When AsP$_2$SeY$_4$ [#10] is calculated with DFT-PBEsol, the Debye temperature from elastic wave velocities is 394.3 K.

When ordered Rb$_{0.5}$K$_{1.5}$NaP [#156] is calculated with DFT-PBEsol, the Debye temperature from elastic wave velocities is 239.6 K.